Simulation summary

- monoclinic gallium sesquioxide, Zn_{Ga}–Al_{Ga} pair, charge 0, spin 1/2, on the Ga site with 4 O at a mean 1.84 Å and the Ga site with 6 O at a mean 2.00 Å, about C1 symmetry, nucleus: O with 1 Ga at 1.91 Å, 1 Al at 1.96 Å and 1 Zn at 2.03 Å, with the most spin: HSE06 isotropic ¹⁷O hyperfine coupling a -64.5 MHz, axial ¹⁷O hyperfine coupling b (A∥ = a + 2b) -114 MHz, quadrupole coupling eQVzz/h of ¹⁷O -10.4 MHz, field-gradient asymmetry η 0.33, net spin on the atom (in its Voronoi cell) 0.731 electrons, net s spin on the atom (in its PAW sphere) 0.013 electrons
- cubic Y2O3 [Ia-3], Ge on Y's site next to N on O's site, charge +3, spin 1/2, on the Y site with 6 O at a mean 2.28 Å, about C1 symmetry, nucleus: O with 1 Ge at 1.93 Å and 3 Y at 2.35 to 2.40 Å, 2.93 Å from the atom with the most spin: r2SCAN on HSE06 geometries (remark: in a test radical the isotropic part was over 25% off the all-electron value) isotropic ¹⁷O hyperfine coupling a -4.77 MHz, axial ¹⁷O hyperfine coupling b (A∥ = a + 2b) -2.71 MHz
- anatase (titanium(IV) oxide), point defect Cr_{Ti}, charge +1, spin 1/2, about Cs symmetry, nucleus: O with 1 Cr at 1.78 Å and 2 Ti at 2.02 to 2.03 Å, 1.78 Å from the atom with the most spin: DD-PBE0 on HSE06 geometries isotropic ¹⁷O hyperfine coupling a 3.49 MHz, axial ¹⁷O hyperfine coupling b (A∥ = a + 2b) -7.42 MHz, quadrupole coupling eQVzz/h of ¹⁷O -2.05 MHz, net spin on the atom (in its Voronoi cell) -0.021 electrons
- ordered Hf0.5Zr0.5O2 [#7], point defect Mn_{Hf}, polar orthorhombic phase, Hf and Zr in alternate (001) planes, charge 0, spin 3/2, about C1 symmetry, nucleus: O with 1 Mn at 1.85 Å and 2 Zr at 2.06 to 2.23 Å, 1.85 Å from the atom with the most spin: HSE06 isotropic ¹⁷O hyperfine coupling a -0.58 MHz, axial ¹⁷O hyperfine coupling b (A∥ = a + 2b) 5.15 MHz, quadrupole coupling eQVzz/h of ¹⁷O -5.41 MHz, field-gradient asymmetry η 0.42, net spin on the atom (in its Voronoi cell) -0.012 electrons, net p spin on the atom (in its PAW sphere) -0.024 electrons
- monoclinic zirconium(IV) oxide, Y_{Zr}–C_{O} pair, charge +2, spin 1/2, on the O site with 3 Zr at a mean 2.09 Å, about C1 symmetry, nucleus: O with 1 C at 1.40 Å and 3 Zr at 2.24 to 2.57 Å, 1.4 Å from the atom with the most spin: HSE06 isotropic ¹⁷O hyperfine coupling a -8.89 MHz, axial ¹⁷O hyperfine coupling b (A∥ = a + 2b) -13.7 MHz, quadrupole coupling eQVzz/h of ¹⁷O -7.56 MHz, field-gradient asymmetry η 0.60, net spin on the atom (in its Voronoi cell) 0.086 electrons, net s spin on the atom (in its PAW sphere) 0.001 electrons
- B4 zinc monoxide, point defect Mo_{Zn}, charge +2, spin 1, about C3v symmetry, nucleus: O with 1 Mo at 1.91 Å and 3 Zn at 2.05 to 2.13 Å, 1.91 Å from the atom with the most spin, mean of 3 alike: PBEsol on HSE06 geometries isotropic ¹⁷O hyperfine coupling a 0.46 MHz, axial ¹⁷O hyperfine coupling b (A∥ = a + 2b) -5.13 MHz, quadrupole coupling eQVzz/h of ¹⁷O 2.32 MHz, net spin on the atom (in its Voronoi cell) 0.070 electrons
- MgO [Fm-3m], Sc on Mg's site next to Ti on Mg's site, charge +1, spin 1, about C2v symmetry, nucleus: O with 1 Sc at 2.10 Å and 5 Mg at 2.13 to 2.14 Å, 3.6 Å from the atom with the most spin, mean of 2 alike: HSE06 isotropic ¹⁷O hyperfine coupling a 0.08 MHz, axial ¹⁷O hyperfine coupling b (A∥ = a + 2b) -0.31 MHz, quadrupole coupling eQVzz/h of ¹⁷O 0.43 MHz, field-gradient asymmetry η 0.20, net spin on the atom (in its Voronoi cell) 0.003 electrons, net p spin on the atom (in its PAW sphere) -0.001 electrons
- alpha-Al2O3 [R-3c], Cl on O's site next to Ga on Al's site, charge 0, spin 1/2, about C1 symmetry, nucleus: O with 3 Al at 1.81 to 1.90 Å and 1 Ga at 2.03 Å, 2.03 Å from the atom with the most spin: PBEsol on HSE06 geometries (remark: this charge is never the stable one) isotropic ¹⁷O hyperfine coupling a -137 MHz, axial ¹⁷O hyperfine coupling b (A∥ = a + 2b) -17.2 MHz, net spin on the atom (in its Voronoi cell) 0.115 electrons
- monoclinic hafnium(IV) oxide [#14], Ta_{Hf}–Ca_{Hf} pair, charge 0, spin 1/2, about C1 symmetry, nucleus: O with 1 O at 2.12 Å and 4 Hf at 2.21 to 2.36 Å, 2.12 Å from the atom with the most spin: PBEsol on HSE06 geometries (remark: this charge is never the stable one) isotropic ¹⁷O hyperfine coupling a -50.4 MHz, axial ¹⁷O hyperfine coupling b (A∥ = a + 2b) -55.9 MHz, quadrupole coupling eQVzz/h of ¹⁷O -5.30 MHz, net spin on the atom (in its Voronoi cell) 0.355 electrons
- hexagonal lanthanum sesquioxide [#164], point defect Va_{O}, charge -2, spin 1, on the O site with 4 La at a mean 2.39 Å, about C3v symmetry, nucleus: O with 4 La at 2.35 to 2.48 Å, 8.49 Å from the atom with the most spin: HSE06 isotropic ¹⁷O hyperfine coupling a 2.42 MHz, axial ¹⁷O hyperfine coupling b (A∥ = a + 2b) 0.17 MHz, quadrupole coupling eQVzz/h of ¹⁷O -0.54 MHz, field-gradient asymmetry η 0.00, net spin on the atom (in its Voronoi cell) -0.003 electrons, net s spin on the atom (in its PAW sphere) -0.001 electrons
- HfSiO4 [I41/amd], La on Hf's site next to a vacancy of O, charge +2, spin 1/2, about C1 symmetry, nucleus: O with 1 Si at 1.60 Å, 1 Hf at 2.13 Å and 1 La at 2.43 Å, 2.41 Å from the atom with the most spin: HSE06 (remark: the defect's images may have set the spin's place) isotropic ¹⁷O hyperfine coupling a -5.60 MHz, axial ¹⁷O hyperfine coupling b (A∥ = a + 2b) -16.3 MHz, quadrupole coupling eQVzz/h of ¹⁷O 3.60 MHz, field-gradient asymmetry η 0.54, net spin on the atom (in its Voronoi cell) 0.089 electrons, net s spin on the atom (in its PAW sphere) 0.001 electrons
- rutile GeO2 [P42/mnm], Si on Ge's site next to a vacancy of Ge, charge -2, spin 1, about C1 symmetry, nucleus: O with 1 Si at 1.80 Å and 2 Ge at 1.90 to 1.96 Å, 6.33 Å from the atom with the most spin: DD-PBE0 on HSE06 geometries isotropic ¹⁷O hyperfine coupling a -13.8 MHz, axial ¹⁷O hyperfine coupling b (A∥ = a + 2b) -9.97 MHz, quadrupole coupling eQVzz/h of ¹⁷O 6.09 MHz, net spin on the atom (in its Voronoi cell) 0.109 electrons